DFT results

Crystal	lab value	Theory	Remark	Result
a-PrYO₃/4H-SiC interface	-	r²SCAN with hybrid band edges	a learned potential made the glass; this method failed a lab check: barrier for electrons; 4f levels left out	conduction band discontinuity ΔEc (positive if higher in PrYO₃) 0.0820 eV
HfN on BeTe(110)	-	r²SCAN with HSE06 band edges	this method failed a lab check: a barrier's change between two contacts on one III–V crystal; this method failed a lab check: a barrier's change between two nitrides or other such compounds on Si or Ge	n-type Schottky barrier height 1.64 eV; p-type Schottky barrier height 0.764 eV
RuAl (110) (Pm3̄m)/CaF₂ (111) (Fm3̄m) interface	-	r²SCAN+rVV10 with HSE06 band edges	this method failed a lab check: a barrier's change between two metals on one substrate	n-type Schottky barrier height 3.58 eV; p-type Schottky barrier height 5.91 eV
NiSi/ZnTe (110) Schottky contact	-	r²SCAN with HSE06 band edges	this method failed a lab check: a barrier's change between two contacts on one III–V crystal; this method failed a lab check: a barrier's change between two nitrides or other such compounds on Si or Ge	n-type Schottky barrier height 1.06 eV; p-type Schottky barrier height 0.902 eV
Cu (001)/rutile-structured TiO₂ (101)	-	r²SCAN+rVV10 with HSE06 band edges	-	n-type Schottky barrier height 0.420 eV
Mo₅Si₃ (110) (I4/mcm)/NdCuS₂ (001) (P2₁/c) interface	-	r²SCAN+rVV10 with HSE06 band edges	this method failed a lab check: a barrier's change between two metals on one substrate; 4f levels left out	n-type Schottky barrier height 0.720 eV; p-type Schottky barrier height 1.35 eV
Fm-3m Ag(111) on Pnma Ca2Si(100)	-	r²SCAN+rVV10 with HSE06 band edges	this method failed a lab check: a barrier's change between two metals on one substrate	n-type Schottky barrier height 0.0598 eV; p-type Schottky barrier height 0.617 eV
Rh (110) contact to 1L-MoTe₂	-	r²SCAN+rVV10 with HSE06 band edges	this method failed a lab check: a barrier's change between two contacts, against spectra	n-type Schottky barrier height 0.758 eV; p-type Schottky barrier height 0.618 eV
YB₁₂ (110) (Fm3̄m)/YCrO₃ (100) (Pnma) interface	-	r²SCAN+rVV10 with HSE06 band edges	this method failed a lab check: a barrier's change between two metals on one substrate	n-type Schottky barrier height 1.49 eV; p-type Schottky barrier height 2.94 eV
Cu (111)/Hf-terminated SrHfO₃ (101)	-	r²SCAN+rVV10 with HSE06 band edges	-	n-type Schottky barrier height 2.77 eV
WSi₂ (110) (I4/mmm)/MgTiO₃ (0001) (R3̄) interface	-	r²SCAN+rVV10 with HSE06 band edges	this method failed a lab check: a barrier's change between two metals on one substrate	n-type Schottky barrier height 1.64 eV; p-type Schottky barrier height 3.63 eV
YSi₂ (101̄1) (P6/mmm)/Si (110) (Fd3̄m) interface	YSi2 on Si: Schottky barrier for electrons = 0.39 eV (n-type)	r²SCAN+rVV10 with HSE06 band edges	this method failed a lab check: a barrier's change between two metals on one substrate	n-type Schottky barrier height 0.626 eV; p-type Schottky barrier height 0.489 eV
K (110) (Im3̄m)/GaP (110) (F4̄3m) interface	-	r²SCAN+rVV10 with HSE06 band edges	this method failed a lab check: a barrier's change between two metals on one substrate	n-type Schottky barrier height 1.47 eV; p-type Schottky barrier height 0.741 eV
CuAl₂ (110) (I4/mcm)/RhF₃ (0001) (R3̄c) interface	-	r²SCAN+rVV10 with HSE06 band edges	this method failed a lab check: a barrier's change between two metals on one substrate	n-type Schottky barrier height 1.31 eV; p-type Schottky barrier height 1.89 eV
Mo₂C (010) (Pbcn)/Al₂O₃ (011̄2) (R3̄c) interface	-	r²SCAN+rVV10 with HSE06 band edges	this method failed a lab check: a barrier's change between two metals on one substrate	n-type Schottky barrier height 3.95 eV; p-type Schottky barrier height 4.24 eV
Ti (0001) (P6₃/mmc)/ScAlO₃ (110) (Pnma) interface	-	r²SCAN+rVV10 with HSE06 band edges	this method failed a lab check: a barrier's change between two metals on one substrate	n-type Schottky barrier height 2.18 eV; p-type Schottky barrier height 4.35 eV
Sc/AlP (110) Schottky contact	-	r²SCAN with HSE06 band edges	this method failed a lab check: a barrier's change between two contacts on one III–V crystal; this method failed a lab check: a barrier's change between two nitrides or other such compounds on Si or Ge	n-type Schottky barrier height 0.279 eV; p-type Schottky barrier height 1.98 eV
MoSi2 on Si(001)	MoSi2 on Si: Schottky barrier for electrons = 0.55 eV (n-type Si), Schottky barrier for holes = 0.47 eV (p-type)	r²SCAN with HSE06 band edges	this method failed a lab check: a barrier's change between two nitrides or other such compounds on Si or Ge	n-type Schottky barrier height 0.634 eV; p-type Schottky barrier height 0.485 eV
W (110) (Im3̄m)/Ca₃GeO (110) (Imma) interface	-	r²SCAN+rVV10 with HSE06 band edges	this method failed a lab check: a barrier's change between two metals on one substrate	n-type Schottky barrier height 0.111 eV; p-type Schottky barrier height 0.499 eV
Rh (001)/SrO (110)	-	r²SCAN+rVV10 with HSE06 band edges	-	n-type Schottky barrier height 2.00 eV
TiN (100) (Fm3̄m)/KCl (100) (Fm3̄m) interface	-	r²SCAN+rVV10 with HSE06 band edges	this method failed a lab check: a barrier's change between two metals on one substrate	n-type Schottky barrier height 1.66 eV; p-type Schottky barrier height 4.94 eV
V (110) (Im3̄m)/AlGa₃N₄ (010) (Cm) [wurtzite (11-20)] interface, lattice match 2	-	r²SCAN+rVV10 with HSE06 band edges	this method failed a lab check: a barrier's change between two metals on one substrate	n-type Schottky barrier height 1.07 eV; p-type Schottky barrier height 2.67 eV
TiAl₃ (101) (I4/mmm)/CdS (101̄0) (P6₃mc) interface, lattice match 2	-	r²SCAN+rVV10 with HSE06 band edges	this method failed a lab check: a barrier's change between two metals on one substrate	n-type Schottky barrier height 0.0466 eV; p-type Schottky barrier height 2.14 eV
CoAl (110) (Pm3̄m)/GaS (0001) (P6₃/mmc) interface	-	r²SCAN+rVV10 with HSE06 band edges	this method failed a lab check: a barrier's change between two metals on one substrate	n-type Schottky barrier height 0.724 eV; p-type Schottky barrier height 1.55 eV